First-principles data

Task: estimate the GGA-PBEsol result for Hg₄SSeTe₂ (P1).
Answer: cell volume per atom 31 Å3/atom